First-principles data

With r2SCAN+rVV10 on rescaled PBEsol geometries, we obtain for adsorbed H* on the (110) facet of molybdenum (space group Im-3m) (unreconstructed vicinal (5 4 -1) face with terraces 11.5 Å across, ledges along [1-11] decorated with one H per 8.1 Å, each binding to 2 Mo of the edge row) (remark: not checked against measurements) an energy relative to its best terrace site of -0.09 eV.
Calculations on adsorbed F* on the (100) facet of copper (space group Fm-3m) (unreconstructed vicinal (9 -1 1) surface, steps along [011], terrace width 11.4 Å, one F per 7.6 Å of step length, F at a mid-terrace site coordinated to 4 terrace Cu) with GGA-PBEsol (remark: not checked against measurements) yield an energy relative to its best terrace site of 0.00 eV.
Calculations on adsorbed Cl* on the (111) facet of silver (space group Fm-3m) (unreconstructed vicinal (332), close-packed B-type steps (triangular microfacet), terrace width 13.2 Å, one Cl per 8.6 Å of step length, Cl in an fcc site at the step, bound to 2 step-edge and 1 terrace Ag) with GGA-PBEsol (remark: not checked against measurements) yield an energy relative to its best terrace site of -0.18 eV.
With RPBE on rescaled PBEsol geometries, we obtain for adsorbed H* on the (111) facet of platinum (space group Fm-3m) (H at the A-type step, bound to 2 step-edge Pt, unreconstructed vicinal (557) surface, terrace width 13.6 Å, one H per 8.3 Å of step length) (remark: not checked against measurements; a single point with large forces left, so relaxing it would change the energy) an energy relative to its best terrace site of -0.16 eV.